Computed values

With HSE06, we obtain for EuMnO3 (Pnma) a maximum magnitude of the atomic-sphere moment μ(Eu) of 6.08 μB and a maximum magnitude of the atomic-sphere moment μ(Mn) of 3.38 μB.
With HSE06, we obtain for monoclinic Ca$_{6}$Co$_{3}$FeO$_{12}$ (C2) a maximum magnitude of the atomic-sphere moment μ(Fe) of 3.98 μB, a maximum magnitude of the atomic-sphere moment μ(Co) of 3.03 μB and a maximum magnitude of the atomic-sphere moment μ(O) of 0.14 μB.
Calculations on NaPr2IrO6 (P21/c) with HSE06 (remark: 4f moments left out) yield a maximum magnitude of the atomic-sphere moment μ(Ir) of 0.91 μB and a maximum magnitude of the atomic-sphere moment μ(O) of 0.17 μB.
Calculations on hexagonal TiTa$_{3}$S$_{6}$ (P6$_{3}$22) with HSE06 yield a maximum magnitude of the atomic-sphere moment μ(Ti) of 0.82 μB.
With HSE06, we obtain for perovskite CeScO$_{3}$ a maximum magnitude of the atomic-sphere moment μ(Ce) of 0.94 μB.
Calculations on orthorhombic Rb$_{3}$WF$_{8}$ (Cmc2$_{1}$) with HSE06 yield a maximum magnitude of the atomic-sphere moment μ(W) of 0.48 μB.
Calculations on monoclinic Ba$_{3}$FeGe$_{5}$O$_{14}$ (C2) with HSE06 yield a maximum magnitude of the atomic-sphere moment μ(Fe) of 3.51 μB.
Calculations on monoclinic Sr$_{3}$BiMnO$_{6}$ (P2$_{1}$/c) with HSE06 yield a maximum magnitude of the atomic-sphere moment μ(Mn) of 3.15 μB.